DFT results

r2SCAN+U predicts that LaCrSbO6 (Cc) has a mean electron mass of 17.00 electron masses. r2SCAN+rVV10 predicts that BeB2H6 (Ibam) has a volume of 8.3 Å³ per atom. r2SCAN meta-GGA predicts that Y6Ag2Al (Immm) has a plasma frequency of 1.63 eV, a rms Fermi velocity of 1.83 ×10⁵ m/s, a resistivity times mean free path of 37.2 ×10⁻¹⁶ Ω m², a lowest plasma frequency of 1.52 eV, a highest plasma frequency of 1.80 eV and a resistivity times mean free path along best axis of 32.2 ×10⁻¹⁶ Ω m². r2SCAN meta-GGA predicts that Na3Pb2US6 (C2/m) has a net moment of 0.00 μB per atom. r2SCAN meta-GGA predicts that Sr2YBiCu2O7 (Ima2) has a hole mass (along b) of 0.43 m_e, a hole mass (along c) of 0.54 m_e and a hole mass (along a) of 20 m_e. r2SCAN shifted to the HSE06 gap gives BaGaNbO5 (C2/c) a refractive index at 589 nm (at 7° from a) of 2.05, a refractive index at 589 nm (along b) of 2.06 and a refractive index at 589 nm (nearly perpendicular to the ab plane) of 2.10. r2SCAN meta-GGA predicts that Y5Rh4In (P4/mmm) has a unscreened plasma energy of free electrons of 3.92 eV, a least unscreened plasma energy over polarisations of 3.87 eV, a lowest plasmon of 11.46 eV, a plasmonic quality −ε1/ε2 at 633 nm of 0.21, a sunlight absorbed by an opaque piece of 42 % and a daylight through a 10 nm film of 39 %. r2SCAN+rVV10 gives Na2TiSb2Se6 (C2/m) a distance to the next valence band of 1.35 eV. r2SCAN + SOC predicts that C4H11NO6P2 (P-1) has a valence spin splitting of 0.00 meV, a valence spin splitting coefficient α of 0.00 eV Å, a conduction spin splitting of 0.00 meV and a conduction spin splitting coefficient α of 0.00 eV Å. r2SCAN meta-GGA gives InBF4 (Pnma) a distance to the next valence band of 0.00 eV. r2SCAN + SOC predicts that NbFeNiRh (Pmmm) has a magnetic anisotropy constant of 0.28 MJ/m³, a magnetic anisotropy energy of 0.091 meV per magnetic atom, a magnetic anisotropy field of 1.7 T, a magnetic hardness parameter of 1.47, a bound on the energy product of 32 kJ/m³ and a spin magnetisation of 0.40 T. r2SCAN meta-GGA predicts that inverse spinel copper(II) gallate (Imma) has a hole mass (along c) of 2.5 m_e, a hole mass (along b) of 5.4 m_e and a hole mass (along a) of 5.9 m_e. r2SCAN meta-GGA gives Y2Cu4AlSi3 (P-4m2) a volume of 15.8 Å³ per atom. r2SCAN+rVV10 gives KYGeSe4 (P2_1) a nearest neighbours (Ge–Se) of 2.32 Å, a nearest neighbours (Y–Se) of 2.91 Å and a nearest neighbours (K–Se) of 3.28 Å. r2SCAN+rVV10 predicts that LiAsF6·3H2O (P63mc) has an electron mass (in the ab plane) of 0.97 m_e and an electron mass (along c) of 1.1 m_e. r2SCAN meta-GGA predicts that Rb3Li2AuF9 (P-3m1) has a volume of 15.2 Å³ per atom.